Simulation summary

formula	space group	functional	imaginary part of the dielectric constant due to interband transitions at 0.5 eV	imaginary part of the dielectric constant due to interband transitions at 0.75 eV	imaginary part of the dielectric constant due to interband transitions at 1 eV	imaginary part of the dielectric constant due to interband transitions at 1.25 eV	imaginary part of the dielectric constant due to interband transitions at 1.5 eV	imaginary part of the dielectric constant due to interband transitions at 2 eV
monoclinic lanthanum gold selenide (La₆AuSe₅)	No. 12	r2SCAN+rVV10	47	45	39	18	8.3	3.6